Calculated properties

According to r²SCAN, a vacancy–Ga defect pair (V_N–Ga_Al) in w-aluminium nitride (most favourable atomic arrangement for each defect charge) (remark: not checked against measurements) has a charge-state -1 relaxation volume, Fermi level pinned to the valence band edge of 2.2 Å3, a charge-state -1 relaxation volume, Fermi level pinned to the conduction band edge of -4.6 Å3, a linear strain dependence of the formation energy under in-plane biaxial tension on (001), defect charge -1, Fermi level pinned at the valence band edge of -28 meV/%, a lowest slope of formation energy vs. tensile strain among defect orientations, uniaxial stress along [100], charge -1, Fermi level at the valence band maximum of -24 meV/% and a max ∂E_form/∂ε for [100] uniaxial stress, tension positive, maximum taken over orientations, charge state q = -1, ε_F = VBM of 18 meV/%.
At the ωB97M-V//PBE0-D3(BJ) level, the gas-phase reaction CrCp2 + H2O → CrCp(OH) + CpH (remark: not checked against measurements; unsure, as CCSD(T) disagrees; a ground state's spin is unsure) shows a reaction enthalpy ΔH_r at T = 298 K of 92.2 kJ/mol, a ΔG_r at 298 K and 1 bar of 76 kJ/mol, a ΔG_r at 500 K and 1 bar of 65 kJ/mol and a ΔG_r at 700 K and 1 bar of 54 kJ/mol.
According to HSE06, nitrogen substituting for oxygen in amorphous indium gallium zinc oxide (In:Ga:Zn = 2:1:3) (on a host O site, original nearest neighbours Zn (1.94 Å), Zn (1.97 Å), In (2.12 Å) and In (2.27 Å)) (remark: a learned potential made the glass; not checked against measurements, and a related check on crystals missed; a single hole may be bound too weakly; one site in one model) has a charge-state transition level (0/+1) under the CBM of 0.76 eV, a charge-state transition level (-1/0) under the CBM of 0.81 eV, a charge-state transition level (0/+1) referenced to the VBM of 1.46 eV and a charge-state transition level (-1/0) referenced to the VBM of 1.42 eV.
According to PBEsol, interstitial S (S_i) diffusion in monoclinic gallia (path: the lowest for long-range travel along one line, charge 0) (remark: not checked against measurements) has a migration energy barrier of 0.26 eV.
According to LDA, the CsCl-type RuAl Σ3 (111)[1-10] symmetric tilt boundary with Co replacing Ru (solute concentration per unit boundary area: 1.62 nm⁻²) (remark: the functionals differ on the solute's moment) has a cobalt solute magnetic moment of 0.00 Bohr magnetons.
According to optB88-vdW//PBE0-D3(BJ), the gas-phase reaction Al(CH3CH(CH2)CH3)2(MeCp) → Al(CH3CH(CH2)CH3)(CH3CHCH2)(MeCp) + CH3 (remark: not checked against measurements) has a reaction enthalpy Δ_rH at T = 298 K of 305.4 kJ/mol.
According to ωB97X-D3(BJ), gaseous SnCl3Br⁻ (doublet, anion of: bromotrichlorotin) has a stockholder (Hirshfeld) charge on Sn of 0.33 e, a minimum Hirshfeld charge on a single Cl atom of -0.36 e, a maximum Hirshfeld partial charge among the Cl atoms of -0.31 e, a stockholder (Hirshfeld) charge on Br of -0.36 e, a Sn Hirshfeld spin population of 0.38 and a least positive Hirshfeld spin population of any chlorine atom of 0.07.
According to HSE06 on r2SCAN+rVV10 geometries, ZrO2 in the polar orthorhombic phase (space group Pca2_1, No. 29) with uncompensated V_O on 3.12% of O sites (stress: 0, cell: Zr32O62, polarization reversal path: lowest found without constraints, formula units switched: 32) has a calculated energy band gap (at the transition state) of 2.0 eV.
According to RPBE//rev-vdW-DF2, the reaction RuCp2* → Ru(cyclo[CCHCHCHCH])(Cp)* + H* on Ru(0001) precovered with 1.9 (Cp) per nm² (surface cell area 1.59 nm²) (remark: it binds differently on the clean surface) has a ΔΔE_TS (covered − clean, each vs. gas phase) of 0.51 eV.
According to HSE06 (partly with r2SCAN force constants) + T-matrix and Boltzmann transport, a substitutional Hf impurity at the Al site in sapphire (aluminium oxide) (neutral charge state, 1 unpaired electron, defect concentration 1 × 10²⁰ cm⁻³, T = 300 K, RTA) (remark: the same calculation in r2SCAN missed its lab check; leaves out scattering by the defect's spin or reorientation; may not be converged in the phonon mesh; the force constants are rough) has a phonon frequency f_50 at 50% of the accumulated κ_ph of 5.6 THz and a phonon mean free path ℓ at which the normalised accumulated κ is 50% of 24 nm.
According to HSE06-D3(BJ)//r2SCAN+rVV10, the reaction O-H* + AlCl3 → O-AlCl2* + HCl (first ligand exchange) on silanol-terminated SiO2(101) in the α-cristobalite structure, α_OH = 4.9 OH/nm² (single silanols only) (1.63 nm² surface cell) (remark: not checked against measurements) has an adsorption energy prior to reaction, negative for binding of -1.77 eV, a ΔE_rxn from the separated reactants to the separated products of -1.35 eV, a reaction energy to the adsorbed product state, referenced to the separated reactants, before desorption of -1.70 eV and a desorption energy E_des (gaseous product) of 0.36 eV.
According to transition-state theory on optB88-vdW//r2SCAN+rVV10 (no better than guessing on published processes), the initial uptake of bis(2,4-dimethylpentadienyl)ruthenium with no inhibitor on bare Ru(0001) vs. a-TiO2 (4.1 OH/nm²) (p_precursor = 10 Pa) (remark: r2SCAN+rVV10 missed its lab check on sticking probabilities; first steps on ideal surfaces, not a film's selectivity; one patch of a glass that a learned potential made; this approach missed its lab check on selectivity; uptake on Ru(0001) may be too high) has an orders of magnitude by which uptake on Ru(0001) is faster than on TiO2 at 150 °C of 0.6, an orders of magnitude by which uptake on Ru(0001) is faster than on TiO2 at 250 °C of 0.7 and an orders of magnitude by which uptake on Ru(0001) is faster than on TiO2 at 350 °C of 0.5.